Simulation summary

compound; symmetry; case; theory; shear elastic modulus [GPa]; Young's modulus of elasticity [GPa]
PtV₂C; P6₃/mmc; -; DFT-r2SCAN; 127; 327
Bi2MnTe4; R-3m; -; r2SCAN+rVV10; 19; 47
NiCoW₂Si₂; Amm2; -; DFT-r2SCAN; 170.6; 430
Al₃Ru₂Re₃V₂; P4mm; without spin polarization; DFT-r2SCAN; 137; 347
cesium hexabromoplatinate; P3̄m1; -; r2SCAN+rVV10; 6.2; 16.4
terbium trihydride; Fm3̄m; -; DFT-PBE; 32; 87
MnTc₂B₃; Cmcm; -; DFT-r2SCAN; 160; 406
NaCuO2; C2/m; -; r2SCAN+rVV10; 40; 102
Hf₂Pa₂ThP₅; R3m; -; DFT-r2SCAN; 61; 160
In₂BaSb₂; P6₃/mmc; -; r2SCAN+rVV10; 23; 58
CeNaS₂; R3̄m; -; DFT-PBE; 24; 59
CoLuTe; F4̄3m; -; DFT-r2SCAN; 66; 167
ScCrB4; Cmmm; -; DFT-PBE; 205; 470
La2TiN3H; Immm; -; DFT-r2SCAN; 94; 236
In₂Ba; Imma; -; DFT-r2SCAN; 25; 60
Au₃Pt₁₁La₄; R3̄m; -; DFT-r2SCAN; 54; 145
ScGdSb; P4/nmm; -; r2SCAN+rVV10; 38; 98
InLu₂H; I4̄m2; -; DFT-r2SCAN; 40.7; 102
PbRhGd; P6̄2m; -; DFT-r2SCAN; 38; 102
FeSc₃C₄; Immm; -; DFT-PBE; 122; 298
Lu₂CI; P6₃/mmc; -; DFT-r2SCAN; 58; 140
Os₂ReWB₂; P3m1; -; DFT-r2SCAN; 238; 588
ThAcPSe₃; P2₁/m; -; r2SCAN+rVV10; 43; 108
Tb2Pt3AuGe2; P21; no spin; DFT-PBE; 21; 61
MgGd₃; I4/mmm; -; DFT-r2SCAN; 21; 52
Al₂Be₃Ni; Cmcm; -; DFT-r2SCAN; 110; 264
MnO2; P63/m; -; r2SCAN+U; 90.9; 228
V6WOs; P4/mmm; -; DFT-r2SCAN; 65.5; 180
Sr2Pt3O8; C2/m; -; DFT-r2SCAN; 65; 169
Ba2Rh9In7; P6mm; no spin; DFT-r2SCAN; 49; 126
Y2Rh3Ga; R-3m; -; DFT-r2SCAN; 51; 137
VZrPb₂O₆; I4mm; -; r2SCAN+U; 42.6; 108